Simulation summary

rhombohedral Nb2CoAl3 [R-3m]; DFT-r2SCAN; net magnetization 0.00 Bohr magnetons per atom
orthorhombic HfSnO4 [Pnc2]; r2SCAN+rVV10; net magnetization 0.00 Bohr magnetons per atom
monoclinic RhPdAuIn2 [P2/m]; r2SCAN+rVV10; net magnetization 0.00 Bohr magnetons per atom
Mg10Al6B [P-3m1]; DFT-r2SCAN; net magnetization 0.00 Bohr magnetons per atom
Sc5Mg2Hf2Ga4B16 [R-3m]; DFT-r2SCAN; net magnetization 0.00 Bohr magnetons per atom
orthorhombic Ti3Ru6AlSi2 [Immm]; DFT-r2SCAN; net magnetization 0.00 Bohr magnetons per atom
Ti2CdSb3 [P-4m2]; DFT-r2SCAN; net magnetization 0.00 Bohr magnetons per atom
La3Zn22 [I41/amd]; r2SCAN+rVV10; net magnetization 0.00 Bohr magnetons per atom